Relaxed structures from a DFT study of Al on Si's site next to Ga on Si's site in SiO2 (P3221)

They can include metastable forms and reference structures, such as a clean host or a free molecule. Learned potentials proposed many of the starting structures, and made any amorphous part.

A periodic cell (AlGaO96Si46, charge -1, net moment 1 μB), relaxed in HSE06:
144
Lattice="-12.4556 4.3147 0 -2.4911 -12.9442 0 7.4733 4.3147 10.9336" pbc="T T T"
Si -11.161 -2.108 0.013
Si -1.2 -2.06 0.004
Si -8.686 2.277 0.017
O -7.083 -6.069 0.622
O -2.232 -6.101 0.64
O -11.946 -5.916 0.576
O -4.711 -10.436 0.7
O -9.75 -1.814 0.735
O -4.772 -1.82 0.711
O -12.243 2.518 0.721
O -7.248 2.506 0.706
O -9.485 -6.954 1.118
O -12.229 -2.571 1.127
O -7.256 -2.537 1.105
O -2.28 -2.506 1.118
O -9.753 1.821 1.138
O -4.735 1.839 1.105
O -4.664 -6.827 1.163
O -2.225 -11.171 1.335
Si -6.116 -6.559 1.812
Si -1.216 -6.61 1.789
Si -8.664 -2.262 1.841
Si -3.702 -2.265 1.834
Si -11.19 2.024 1.839
Si -6.16 2.08 1.811
Si -3.685 -10.891 1.877
Al -10.968 -6.687 1.915
O -11.774 -8.093 2.435
O -1.734 -7.973 2.474
O -6.64 -7.917 2.503
O -11.666 0.61 2.46
O -6.607 0.709 2.529
O -1.771 0.702 2.545
O -9.122 -3.607 2.582
O -4.162 -3.631 2.552
O -1.084 -5.469 2.932
O -8.494 -1.076 2.924
O -6.036 3.242 2.923
O -3.661 -9.718 3.002
O -6.028 -5.419 2.954
O 1.329 -1.222 3.041
O -3.591 -1.12 2.965
O -10.972 -5.439 3.081
Si -7.58 -8.604 3.621
Si -2.639 -8.647 3.629
Si -0.137 -4.354 3.612
Si -7.548 0.014 3.638
Si -10.16 4.264 3.612
Si -10.05 -4.316 3.706
Si -5.1 -4.318 3.673
Si -2.651 -0.015 3.672
O -8.512 -7.497 4.331
O -3.513 -7.501 4.346
O -1.046 -3.217 4.304
O -8.482 1.118 4.344
O -10.971 -3.187 4.4
O -6.033 -3.215 4.382
O -3.587 1.066 4.414
O 1.377 1.056 4.354
O -1.679 -9.343 4.725
O -6.609 -0.687 4.747
O -4.158 3.624 4.732
O -9.065 -4.954 4.829
O -4.177 -5.011 4.8
O 0.791 -5.01 4.757
O -1.676 -0.709 4.755
O -9.196 3.629 4.752
Si -1.164 -2.073 5.439
Si 1.283 2.235 5.44
Si -8.647 2.295 5.437
Si -8.642 -6.363 5.475
Si -3.671 -6.379 5.483
Si 1.305 -6.347 5.495
Si -6.16 -2.044 5.489
Si -3.695 2.271 5.478
O -7.222 2.631 6.111
O -7.219 -6.168 6.198
O -2.26 -6.095 6.202
O -4.739 -1.809 6.211
O 0.257 -1.817 6.157
O -9.75 -1.722 6.223
O -2.275 2.53 6.191
O 2.704 2.492 6.158
O -2.232 -2.547 6.547
O -4.733 -6.912 6.573
O 0.228 -6.835 6.595
O -7.26 -2.462 6.587
O 2.772 -2.512 6.569
O -4.768 1.85 6.603
O 0.216 1.813 6.579
O -7.246 6.106 6.563
Si -6.144 -6.638 7.3
Si -1.186 -6.562 7.311
Si -3.641 -2.308 7.29
Si 1.345 -2.264 7.267
Si -8.669 -2.204 7.322
Si -6.214 2.11 7.257
Si -1.199 2.062 7.299
Si 3.787 2.06 7.269
O -4.08 -3.711 7.94
O 0.899 -3.659 7.936
O -6.781 0.745 7.877
O -1.688 -7.914 8.027
O 3.308 -7.902 7.998
O -1.674 0.692 8
O 3.321 0.708 8.014
O -4.154 4.951 8.012
O -5.975 -5.49 8.404
O -1.018 -5.404 8.416
O -3.478 -1.169 8.425
O 1.465 -1.106 8.39
O -6.088 3.222 8.419
O -1.06 3.217 8.419
O 3.925 3.24 8.362
O 3.905 -5.386 8.457
Si 2.375 -8.621 9.096
Si -5.074 -4.325 9.07
Si -0.041 -4.306 9.076
Si -2.57 -0.038 9.132
Si 2.36 0.024 9.115
Si -7.663 0.126 9.091
Si -5.109 4.285 9.129
Si -0.139 4.329 9.134
O -6.027 -3.195 9.625
O -0.932 -3.146 9.724
O 3.803 -3.044 9.683
O 1.436 -7.537 9.827
O -3.524 1.057 9.831
O 1.395 1.14 9.769
O -6.029 5.4 9.838
O -1.091 5.417 9.841
O -4.158 -4.992 10.23
O 0.88 -4.999 10.205
O -1.609 -0.692 10.246
O -4.187 3.563 10.235
O 5.792 3.6 10.2
O 3.256 -0.6 10.306
O -6.734 -0.362 10.276
O 0.798 3.641 10.255
Si 1.339 -6.361 10.931
Si -1.069 -2.063 10.919
Ga -6.236 -1.959 10.891
Si 3.784 -2.001 10.913
Si 1.278 2.258 10.927

A periodic cell (AlGaO96Si46, charge -2), relaxed in HSE06:
144
Lattice="-12.4556 4.3147 0 -2.4911 -12.9442 0 7.4733 4.3147 10.9336" pbc="T T T"
Si -6.116 -10.675 0.01
Si -8.653 -6.385 0.037
Si -8.675 2.307 0.009
O -12.061 -6.027 0.648
O -4.715 -10.368 0.716
O -7.204 -6.085 0.689
O -2.291 -6.096 0.679
O -9.773 -1.843 0.705
O -4.769 -1.822 0.709
O -12.218 2.449 0.719
O -7.2 2.447 0.678
O -4.744 -6.841 1.114
O -12.262 -2.549 1.115
O -7.266 -2.52 1.097
O -2.27 -2.546 1.079
O -4.701 1.783 1.115
O -9.633 -6.845 1.221
O -9.689 1.736 1.155
O -2.206 -11.053 1.322
Si -6.163 -6.562 1.823
Si -1.237 -6.585 1.801
Si -11.13 -6.549 1.796
Si -8.685 -2.261 1.815
Si -3.677 -2.273 1.813
Si -11.119 2.031 1.821
Si -6.141 2.025 1.794
Si -3.658 -10.834 1.865
O -11.638 -7.905 2.53
O -6.668 -7.916 2.534
O -11.593 0.668 2.548
O -6.615 0.665 2.518
O -1.76 0.748 2.514
O -1.746 -7.91 2.552
O -9.132 -3.616 2.552
O -4.157 -3.622 2.554
O -6.029 -5.405 2.939
O -1.06 -5.409 2.901
O -8.543 -1.08 2.905
O -3.54 -1.114 2.924
O 1.438 -1.104 2.92
O -6.02 3.183 2.911
O -3.675 -9.688 3.027
O -10.985 -5.439 2.988
Si -7.597 -8.652 3.63
Si -0.102 -4.339 3.632
Si -7.588 0.004 3.619
Si -2.618 0.004 3.635
Si -10.093 4.335 3.611
Si -2.665 -8.62 3.673
Si -10.047 -4.341 3.669
Si -5.101 -4.309 3.672
O -8.575 -7.59 4.34
O -1.018 -3.22 4.337
O -8.52 1.118 4.317
O -3.562 -7.51 4.411
O -10.965 -3.245 4.412
O -6.043 -3.205 4.368
O -3.571 1.044 4.416
O 1.418 1.086 4.369
O -6.669 -0.691 4.736
O -1.609 -0.686 4.688
O -9.166 3.63 4.737
O -4.162 3.587 4.734
O -1.696 -9.329 4.759
O 0.81 -5.055 4.754
O -9.074 -5.032 4.753
O -4.185 -5.013 4.789
Si -1.154 -2.039 5.431
Si -8.666 2.274 5.434
Si -8.648 -6.42 5.45
Si -3.707 -6.361 5.533
Si 1.322 -6.387 5.504
Si -6.157 -2.028 5.478
Si -3.703 2.24 5.488
Si 1.276 2.252 5.467
O -7.208 -6.237 6.116
O -4.721 -1.721 6.121
O -7.244 2.562 6.132
O -2.261 -6.096 6.197
O -9.736 -1.765 6.233
O 0.267 -1.777 6.15
O -2.288 2.505 6.212
O 2.693 2.519 6.192
O -2.228 -2.46 6.53
O -4.749 -6.867 6.642
O 0.225 -6.851 6.593
O -7.241 -2.452 6.586
O 2.734 -2.518 6.559
O -4.786 1.814 6.602
O 0.205 1.794 6.586
O -7.257 6.115 6.561
Si -3.683 -2.314 7.237
Si -6.212 -6.683 7.326
Si -1.192 -6.564 7.305
Si 1.321 -2.239 7.281
Si -6.229 2.043 7.279
Si -1.207 2.049 7.32
Si 3.792 2.08 7.288
Si -8.636 -2.212 7.35
O -4.129 -3.726 7.757
O -6.763 0.674 7.908
O -4.224 4.807 7.87
O -1.681 -7.925 8.015
O -9.124 -3.609 7.988
O 0.818 -3.586 8.004
O -1.677 0.686 8.034
O 3.329 0.724 8.026
O -1.021 -5.41 8.411
O -3.523 -1.162 8.378
O 1.462 -1.071 8.387
O -1.05 3.214 8.426
O 3.944 3.247 8.387
O -6.243 -5.671 8.521
O 3.875 -5.375 8.47
O -6.133 3.148 8.451
Si 2.421 -8.623 9.111
Ga -5.259 -4.251 9.104
Si -0.097 -4.307 9.125
Si -2.629 -0.062 9.114
Si 2.359 0.046 9.122
Si -7.656 0.095 9.145
Si -5.125 4.242 9.078
Si -0.145 4.349 9.132
O -6.313 -2.93 9.586
O 3.801 -3.027 9.659
O 1.491 -7.528 9.836
O -3.574 1.041 9.815
O 1.39 1.163 9.766
O -6.021 5.376 9.793
O -1.089 5.445 9.813
O -1.033 -3.226 9.854
O 0.848 -5.011 10.222
O -1.682 -0.723 10.243
O -4.189 3.557 10.202
O 5.814 3.58 10.216
O 3.234 -0.592 10.316
O 0.798 3.662 10.258
O -4.153 -4.932 10.392
O -6.786 -0.337 10.382
Si 3.752 -2.01 10.904
Al -6.191 -1.891 10.922
Si -3.721 2.197 10.923
Si 6.307 2.218 10.91
Si 1.277 2.28 10.927

A periodic cell (AlGaO96Si46, charge -1, net moment 1 μB), relaxed in DD-r2SCAN (41.7% exact exchange):
144
Lattice="-12.2604 4.2471 0 -2.4521 -12.7414 0 7.3562 4.2471 10.7833" pbc="T T T"
Si -6.025 -10.488 0.001
Si -10.974 -2.055 0.008
Si -1.165 -2.005 0.001
Si -8.538 2.267 0.013
O -11.725 -5.83 0.547
O -6.925 -5.975 0.579
O -2.157 -5.996 0.603
O -4.592 -10.276 0.663
O -9.552 -1.785 0.685
O -4.649 -1.784 0.663
O -12 2.476 0.673
O -7.089 2.48 0.652
O -9.286 -6.845 1.142
O -11.997 -2.535 1.141
O -7.094 -2.498 1.129
O -2.196 -2.471 1.135
O -4.618 1.802 1.127
O -4.548 -6.724 1.177
O -9.551 1.786 1.157
O -2.149 -10.997 1.345
Si -6.007 -6.48 1.786
Si -1.185 -6.526 1.764
Si -8.517 -2.253 1.814
Si -3.628 -2.252 1.805
Si -10.996 1.973 1.813
Si -6.056 2.028 1.782
Si -3.612 -10.747 1.854
Al -10.779 -6.61 1.901
O -11.592 -8.011 2.378
O -1.727 -7.882 2.41
O -6.551 -7.835 2.434
O -11.496 0.568 2.4
O -6.54 0.658 2.448
O -9.006 -3.6 2.501
O -4.116 -3.617 2.475
O -1.753 0.643 2.476
O -5.957 -5.373 2.945
O -1.085 -5.416 2.924
O -8.39 -1.106 2.927
O -5.965 3.151 2.917
O -3.622 -9.607 2.994
O 1.289 -1.23 3.022
O -3.555 -1.143 2.958
O -10.838 -5.387 3.073
Si -7.487 -8.468 3.569
Si -2.623 -8.509 3.581
Si -0.157 -4.282 3.564
Si -5.043 -4.25 3.618
Si -7.461 0.013 3.585
Si -2.635 -0.016 3.622
Si -10.024 4.2 3.563
Si -9.925 -4.249 3.652
O -8.406 -7.34 4.231
O -3.491 -7.347 4.248
O -1.058 -3.126 4.205
O -8.382 1.138 4.244
O -10.823 -3.091 4.295
O -5.958 -3.122 4.28
O -3.558 1.093 4.306
O 1.331 1.082 4.255
O -1.675 -9.152 4.701
O 0.755 -4.885 4.732
O -1.68 -0.659 4.735
O -6.525 -0.629 4.714
O -9.081 3.612 4.728
O -4.117 3.611 4.707
O -4.13 -4.892 4.766
O -8.95 -4.836 4.793
Si -3.599 -6.256 5.405
Si -8.494 -6.24 5.395
Si 1.3 -6.221 5.418
Si -6.047 -1.986 5.409
Si -1.138 -2.023 5.366
Si 1.278 2.224 5.365
Si -8.505 2.278 5.362
Si -3.628 2.257 5.401
O 0.294 -1.789 6.038
O 2.709 2.457 6.039
O -7.067 2.584 5.992
O -7.055 -6.068 6.063
O -2.172 -6 6.074
O -4.615 -1.775 6.086
O -9.545 -1.689 6.099
O -2.195 2.485 6.068
O -4.608 -6.799 6.523
O 0.278 -6.729 6.543
O -2.152 -2.524 6.494
O 2.77 -2.477 6.515
O -7.096 -2.425 6.529
O -4.651 1.813 6.546
O 0.261 1.781 6.525
O -7.082 6.01 6.511
Si -6.037 -6.557 7.194
Si -1.152 -6.482 7.208
Si -3.573 -2.299 7.189
Si 1.333 -2.251 7.169
Si -8.515 -2.19 7.22
Si -1.167 2.004 7.198
Si 3.743 2.005 7.17
Si -6.107 2.051 7.156
O -6.694 0.693 7.738
O 3.238 -7.817 7.849
O -4.053 -3.696 7.793
O 0.86 -3.64 7.801
O -1.682 -7.833 7.876
O -1.663 0.635 7.856
O 3.25 0.654 7.868
O -4.115 4.828 7.853
O -5.92 -5.448 8.326
O -1.027 -5.359 8.338
O -3.442 -1.198 8.348
O 1.413 -1.124 8.308
O -6.021 3.131 8.335
O -1.07 3.128 8.337
O 3.843 3.148 8.288
O 3.823 -5.338 8.377
Si -5.035 -4.261 8.941
Si 2.316 -8.484 8.971
Si -0.07 -4.239 8.958
Si -2.551 -0.044 9.007
Si 2.299 0.02 8.99
Si -7.563 0.121 8.967
Si -5.056 4.217 8.997
Si -0.162 4.26 9.005
O -5.968 -3.113 9.454
O 3.727 -2.971 9.53
O -0.949 -3.064 9.562
O 1.355 1.155 9.606
O 1.391 -7.375 9.653
O -3.493 1.072 9.658
O -5.957 5.356 9.658
O -1.095 5.375 9.666
O -4.124 -4.871 10.12
O 0.843 -4.877 10.108
O -1.602 -0.645 10.143
O -4.141 3.546 10.122
O 0.763 3.62 10.145
O 5.684 3.59 10.1
O 3.19 -0.561 10.189
O -6.638 -0.326 10.156
Ga -6.133 -1.915 10.739
Si -1.038 -2.012 10.773
Si 3.739 -1.952 10.764
Si 1.273 2.244 10.777

A periodic cell (AlGaO96Si46, charge -2), relaxed in DD-r2SCAN (41.7% exact exchange):
144
Lattice="-12.2604 4.2471 0 -2.4521 -12.7414 0 7.3562 4.2471 10.7833" pbc="T T T"
Si -6.005 -10.487 0.015
Si -8.508 -6.266 0.034
Si -8.521 2.303 0.009
O -7.05 -5.994 0.644
O -2.211 -5.985 0.641
O -11.829 -5.922 0.607
O -7.037 2.436 0.627
O -4.591 -10.214 0.68
O -9.57 -1.814 0.658
O -4.642 -1.78 0.66
O -11.971 2.407 0.674
O -4.625 -6.735 1.131
O -12.026 -2.507 1.132
O -7.098 -2.478 1.123
O -2.182 -2.507 1.102
O -4.584 1.757 1.14
O -9.445 -6.739 1.232
O -9.48 1.715 1.176
O -2.12 -10.886 1.339
Si -3.578 -10.694 1.844
Si -10.946 -6.465 1.77
Si -6.055 -6.484 1.796
Si -1.204 -6.499 1.777
Si -8.532 -2.25 1.791
Si -3.602 -2.256 1.786
Si -10.921 1.976 1.8
Si -6.035 1.979 1.768
O -6.548 0.619 2.434
O -1.73 0.686 2.449
O -11.477 -7.818 2.46
O -6.581 -7.838 2.461
O -1.741 -7.821 2.484
O -9.004 -3.609 2.476
O -4.115 -3.604 2.475
O -11.416 0.612 2.479
O -5.962 -5.359 2.931
O -1.062 -5.358 2.902
O -8.433 -1.109 2.909
O -3.503 -1.133 2.922
O 1.398 -1.127 2.921
O -5.954 3.095 2.914
O -3.631 -9.58 3.018
O -10.84 -5.389 2.98
Si -7.505 -8.512 3.582
Si -2.647 -8.484 3.624
Si -9.917 -4.269 3.616
Si -0.121 -4.265 3.584
Si -5.046 -4.241 3.615
Si -7.494 0.005 3.567
Si -2.599 0.006 3.588
Si -9.956 4.269 3.566
O -8.463 -7.42 4.242
O -1.023 -3.114 4.226
O -8.411 1.136 4.226
O -3.537 -7.357 4.316
O -10.817 -3.138 4.298
O -5.97 -3.115 4.268
O -3.54 1.083 4.302
O 1.372 1.105 4.285
O -1.686 -9.14 4.732
O -8.966 -4.906 4.734
O 0.77 -4.922 4.741
O -6.57 -0.63 4.7
O -1.622 -0.628 4.686
O -9.032 3.616 4.71
O -4.124 3.581 4.714
O -4.135 -4.893 4.751
Si -8.499 -6.291 5.378
Si 1.314 -6.26 5.427
Si -6.042 -1.97 5.397
Si -1.126 -1.986 5.361
Si -3.631 2.232 5.412
Si 1.275 2.243 5.398
Si -8.514 2.26 5.363
Si -3.636 -6.237 5.457
O -7.048 -6.128 5.995
O 0.306 -1.75 6.034
O -4.595 -1.699 6
O -7.081 2.516 6.018
O -2.18 -5.998 6.076
O -9.536 -1.734 6.112
O -2.203 2.469 6.088
O 2.706 2.488 6.071
O 0.269 -6.753 6.535
O -2.145 -2.451 6.48
O 2.737 -2.474 6.507
O -7.08 -2.408 6.525
O -4.66 1.774 6.547
O 0.255 1.776 6.544
O -7.089 6.012 6.515
O -4.631 -6.754 6.588
Si -3.61 -2.307 7.137
Si -6.102 -6.588 7.223
Si -1.159 -6.488 7.203
Si 1.312 -2.226 7.184
Si -6.11 1.987 7.181
Si -1.175 2.001 7.223
Si 3.751 2.026 7.191
Si -8.482 -2.192 7.251
O -4.096 -3.704 7.626
O -4.171 4.709 7.736
O -8.995 -3.583 7.849
O -6.665 0.628 7.781
O -1.678 -7.846 7.864
O 0.788 -3.574 7.861
O -1.668 0.638 7.886
O 3.252 0.671 7.878
O -1.022 -5.373 8.336
O -3.484 -1.186 8.293
O 1.407 -1.091 8.311
O 3.867 3.157 8.314
O -6.174 -5.602 8.423
O 3.79 -5.315 8.383
O -6.046 3.068 8.361
O -1.069 3.132 8.352
Si 2.367 -8.485 8.99
Ga -5.21 -4.181 8.98
Si -0.118 -4.243 9.002
Si -2.61 -0.063 8.988
Si 2.296 0.043 8.997
Si -7.555 0.093 9.024
Si -5.062 4.182 8.953
Si -0.169 4.283 9.007
O -6.242 -2.851 9.437
O 3.728 -2.951 9.506
O -3.541 1.061 9.642
O 1.351 1.18 9.606
O -5.953 5.327 9.625
O -1.087 5.408 9.647
O 1.445 -7.371 9.67
O -1.044 -3.141 9.681
O 0.819 -4.89 10.126
O -1.671 -0.671 10.136
O -4.134 3.545 10.093
O 0.765 3.643 10.149
O 5.713 3.567 10.116
O 3.168 -0.551 10.2
O -4.118 -4.813 10.281
O -6.694 -0.299 10.266
Si 3.709 -1.957 10.756
Al -6.08 -1.84 10.776
Si -3.646 2.185 10.771
Si 6.229 2.205 10.761
Si 1.276 2.27 10.778

A periodic cell (AlGaO96Si46, charge -1, net moment 1 μB), relaxed in r2SCAN:
144
Lattice="-12.2978 4.2601 0 -2.4596 -12.7802 0 7.3787 4.2601 10.8319" pbc="T T T"
Si -6.039 -10.509 0.003
Si -11.002 -2.042 0.004
Si -1.161 -1.998 0.003
Si -8.557 2.282 0.013
O -4.579 -10.299 0.642
O -6.932 -5.99 0.565
O -2.144 -5.998 0.593
O -11.735 -5.829 0.554
O -4.633 -1.773 0.642
O -7.083 2.497 0.632
O -9.552 -1.772 0.661
O -12.006 2.494 0.653
O -9.3 -6.881 1.157
O -4.543 -6.758 1.197
O -12.008 -2.539 1.165
O -7.086 -2.514 1.157
O -2.172 -2.488 1.166
O -9.551 1.772 1.184
O -4.605 1.793 1.158
O -2.125 -11.061 1.367
Si -1.183 -6.55 1.774
Si -6.023 -6.514 1.792
Si -8.538 -2.268 1.818
Si -3.632 -2.267 1.813
Si -11.02 1.97 1.822
Si -6.069 2.02 1.791
Si -3.61 -10.795 1.854
Al -10.827 -6.644 1.888
O -11.611 -8.072 2.386
O -6.574 -7.892 2.426
O -1.73 -7.928 2.406
O -11.535 0.546 2.394
O -6.569 0.628 2.435
O -4.136 -3.656 2.457
O -9.045 -3.642 2.477
O -1.763 0.615 2.46
O -3.645 -9.657 3.019
O -6 -5.409 2.977
O -1.111 -5.446 2.962
O -3.587 -1.167 2.997
O -8.44 -1.133 2.967
O -6.004 3.138 2.956
O -10.911 -5.416 3.088
O 1.28 -1.251 3.056
Si -7.52 -8.499 3.588
Si -2.641 -8.537 3.597
Si -5.07 -4.265 3.628
Si -0.17 -4.29 3.583
Si -7.498 0.011 3.602
Si -2.652 -0.016 3.637
Si -10.058 4.208 3.586
Si -9.98 -4.257 3.652
O -3.53 -7.359 4.247
O -8.453 -7.349 4.231
O -1.087 -3.116 4.205
O -8.433 1.157 4.241
O -10.885 -3.075 4.277
O -5.999 -3.116 4.273
O -3.592 1.114 4.301
O 1.318 1.1 4.257
O -1.683 -9.154 4.747
O -4.143 -4.88 4.8
O 0.753 -4.866 4.779
O -9.006 -4.834 4.82
O -6.55 -0.604 4.758
O -1.687 -0.63 4.781
O -9.116 3.647 4.788
O -4.133 3.649 4.755
Si -3.606 -6.266 5.426
Si -8.518 -6.248 5.416
Si 1.31 -6.229 5.438
Si -6.06 -1.986 5.431
Si -1.136 -2.017 5.392
Si 1.291 2.239 5.392
Si -8.525 2.288 5.394
Si -3.63 2.271 5.426
O 0.322 -1.785 6.044
O 2.749 2.477 6.044
O -7.06 2.589 6.004
O -7.054 -6.055 6.062
O -2.152 -6.011 6.075
O -4.603 -1.773 6.09
O -9.546 -1.691 6.098
O -2.17 2.5 6.069
O -4.601 -6.817 6.574
O 0.306 -6.763 6.59
O -7.091 -2.451 6.578
O -2.131 -2.539 6.55
O 2.804 -2.504 6.572
O -4.633 1.804 6.603
O 0.295 1.775 6.583
O -7.074 6.019 6.566
Si -6.057 -6.569 7.224
Si -1.149 -6.515 7.237
Si -3.579 -2.314 7.224
Si 1.342 -2.271 7.204
Si -6.114 2.04 7.194
Si -1.162 1.998 7.23
Si 3.762 2.001 7.205
Si -8.534 -2.208 7.252
O -4.067 -3.731 7.815
O 0.856 -3.681 7.818
O -6.707 0.661 7.762
O -1.69 -7.89 7.883
O 3.243 -7.869 7.863
O -1.672 0.608 7.867
O 3.257 0.626 7.88
O -4.142 4.831 7.859
O -5.968 -5.466 8.387
O -1.053 -5.397 8.396
O 3.816 -5.371 8.432
O -3.479 -1.214 8.408
O 1.393 -1.145 8.367
O -6.057 3.124 8.393
O -1.098 3.119 8.397
O 3.833 3.138 8.354
Si 2.311 -8.508 9.015
Si -5.062 -4.265 8.989
Si -0.087 -4.254 8.999
Si -2.572 -0.041 9.049
Si 2.296 0.017 9.03
Si -7.591 0.114 9.014
Si -5.084 4.238 9.033
Si -0.173 4.272 9.042
O -6.006 -3.092 9.481
O -0.981 -3.055 9.577
O 3.723 -2.967 9.554
O 1.342 1.174 9.63
O 1.371 -7.376 9.673
O -3.525 1.1 9.677
O -6.001 5.395 9.678
O -1.117 5.41 9.683
O -4.146 -4.859 10.192
O 0.833 -4.863 10.181
O -1.608 -0.617 10.208
O -6.666 -0.299 10.234
O -4.152 3.596 10.184
O 5.697 3.634 10.174
O 0.762 3.658 10.21
O 3.198 -0.54 10.253
Si -1.042 -2.009 10.816
Si 3.755 -1.952 10.812
Ga -6.115 -1.897 10.811
Si 1.286 2.262 10.826

A periodic cell (AlGaO96Si46, charge -2), relaxed in r2SCAN:
144
Lattice="-12.2978 4.2601 0 -2.4596 -12.7802 0 7.3787 4.2601 10.8319" pbc="T T T"
Si -6.021 -10.508 0.019
Si -8.53 -6.275 0.031
Si -8.541 2.324 0.008
O -7.047 -6.007 0.621
O -2.194 -5.986 0.628
O -11.844 -5.932 0.593
O -9.57 -1.806 0.639
O -4.629 -1.766 0.641
O -7.032 2.454 0.609
O -4.579 -10.239 0.661
O -11.981 2.428 0.655
O -2.163 -2.523 1.131
O -4.614 -6.768 1.157
O -12.037 -2.518 1.158
O -7.09 -2.496 1.152
O -9.483 1.71 1.199
O -4.573 1.758 1.176
O -9.451 -6.767 1.256
O -2.102 -10.942 1.358
Si -3.58 -10.745 1.848
Si -10.975 -6.494 1.777
Si -6.07 -6.517 1.801
Si -1.202 -6.525 1.786
Si -8.55 -2.268 1.801
Si -3.609 -2.272 1.794
Si -10.947 1.973 1.807
Si -6.051 1.979 1.781
O -6.607 -7.894 2.447
O -6.573 0.594 2.427
O -1.741 0.653 2.432
O -11.511 -7.87 2.453
O -1.747 -7.873 2.472
O -9.036 -3.651 2.463
O -4.137 -3.645 2.455
O -11.457 0.586 2.467
O -1.089 -5.392 2.943
O -8.478 -1.133 2.95
O -3.656 -9.635 3.047
O -10.897 -5.424 3.016
O -6.008 -5.396 2.964
O -3.537 -1.159 2.964
O 1.385 -1.149 2.958
O -6.002 3.091 2.955
Si -7.543 -8.536 3.6
Si -2.665 -8.514 3.638
Si -9.964 -4.28 3.631
Si -5.075 -4.257 3.626
Si -0.135 -4.273 3.602
Si -7.526 0.004 3.588
Si -2.619 0.006 3.604
Si -9.994 4.281 3.585
O -8.507 -7.416 4.242
O -1.052 -3.1 4.219
O -8.459 1.154 4.229
O -3.573 -7.366 4.308
O -10.879 -3.122 4.284
O -6.009 -3.108 4.261
O -3.576 1.106 4.294
O 1.354 1.123 4.285
O -6.59 -0.604 4.748
O -1.633 -0.597 4.734
O -1.693 -9.14 4.775
O -9.005 -4.887 4.783
O -4.149 -4.882 4.785
O 0.764 -4.901 4.791
O -4.143 3.622 4.758
O -9.061 3.654 4.757
Si -8.518 -6.292 5.405
Si 1.322 -6.266 5.448
Si -6.054 -1.971 5.421
Si -1.125 -1.98 5.386
Si -3.636 2.249 5.434
Si -8.532 2.276 5.392
Si 1.286 2.26 5.424
Si -3.642 -6.249 5.476
O -7.042 -6.123 6.002
O -4.583 -1.703 6.012
O 0.336 -1.746 6.035
O -7.072 2.531 6.027
O -2.161 -6.012 6.077
O -9.538 -1.731 6.11
O -2.181 2.489 6.087
O 2.744 2.507 6.075
O -2.121 -2.467 6.538
O -4.621 -6.785 6.635
O 0.297 -6.785 6.585
O 2.773 -2.491 6.564
O -7.078 -2.435 6.572
O -4.644 1.765 6.599
O 0.285 1.774 6.599
O -7.08 6.022 6.572
Si -1.158 -6.521 7.232
Si -3.613 -2.329 7.174
Si 1.32 -2.243 7.217
Si -6.118 1.982 7.216
Si 3.77 2.02 7.225
Si -6.114 -6.61 7.256
Si -8.504 -2.209 7.281
Si -1.173 2 7.254
O -4.1 -3.75 7.646
O -4.19 4.706 7.748
O -6.685 0.602 7.798
O -1.687 -7.902 7.875
O -9.034 -3.618 7.864
O 0.785 -3.615 7.873
O -1.679 0.613 7.895
O 3.257 0.641 7.889
O -1.05 -5.41 8.395
O 3.777 -5.343 8.433
O -3.518 -1.208 8.355
O 1.381 -1.111 8.37
O -6.079 3.061 8.42
O -1.1 3.127 8.41
O 3.854 3.146 8.378
O -6.21 -5.635 8.484
Si 2.357 -8.51 9.033
Si -0.134 -4.257 9.042
Ga -5.234 -4.192 9.022
Si -2.63 -0.062 9.028
Si 2.291 0.04 9.037
Si -5.087 4.201 8.992
Si -0.182 4.297 9.046
Si -7.584 0.089 9.065
O 3.725 -2.95 9.535
O -6.284 -2.849 9.459
O 1.338 1.2 9.63
O -5.997 5.361 9.648
O 1.418 -7.377 9.695
O -1.076 -3.132 9.698
O -3.573 1.085 9.664
O -1.109 5.446 9.666
O 0.813 -4.876 10.195
O -1.677 -0.641 10.201
O -4.145 3.592 10.159
O 5.726 3.609 10.186
O 0.76 3.68 10.215
O 3.174 -0.532 10.263
O -6.714 -0.287 10.326
O -4.128 -4.793 10.353
Si 3.727 -1.956 10.806
Al -6.092 -1.846 10.821
Si -3.649 2.207 10.819
Si 6.254 2.224 10.81
Si 1.287 2.288 10.827
